GGA-PBE run on B3NP2 in P3m1 finished: hole mass (harmonic mean over directions) = 0.358 m_e
GGA-PBEsol run on Zr2V3N5 in R-3m finished: theoretical band gap = 0.00 eV
MACE-MPA-0 (machine-learned potential) run on Fe3Ag2Co3Ga2 in P4mm finished: elastic constant C44 = 43.50 GPa
GGA-PBE run on AgBiO2 in P4mm (remark: doubtful) finished: lattice constant c = 3.934 Å
GGA-PBE run on ScGaBi2O6 in R3, under uniaxial strain of -0.8% in the [11-20] direction finished: volume = 13.3 Å³/atom
GGA-PBEsol run on LiAuSb in P4/nmm, -3% biaxial strain parallel to (100), zero out-of-plane strain finished: theoretical band gap = 0.00 eV
r²SCAN run on rock-salt LiCl in Fm-3m, at 6 GPa finished: hole mass (harmonic mean over directions) = 1.169 m_e, melting point = 1662 K; vs experimental value: LiCl (Fm-3m) at ambient pressure: melting point 881 K
PET-OMat-S (machine-learned potential) run on FeCoB in Cm finished: bulk modulus = 241 GPa
r²SCAN+D3(BJ) run on NbWSSe3 in P3m1, ε_biax = +1% in the (0001) plane finished: density of states within about 0.2 eV of the Fermi level = 0.480 states/eV per atom, energy relative to the unstrained cell = 2.822 meV/atom, mean in-plane stress, positive in tension = 2.297 GPa
PET-OMAD-S+D3(BJ) (machine-learned potential) run on demicheleite-(I) (BiSI) in Pnma, +3% uniaxial strain along [010] finished: energy relative to the unstrained cell = 2.318 meV/atom, uniaxial stress, positive in tension = 0.881 GPa
GGA-PBE run on VN (vanadium nitride) in P63/mmc, constrained to the MoN lattice finished: density of states within about 0.2 eV of the Fermi level = 0.499 states/eV per atom, mean Fermi velocity = 2.434 10⁵ m/s
GW (G0W0@PBE) run on PbSi5C6 in P31m finished: theoretical smallest direct gap = 3.183 eV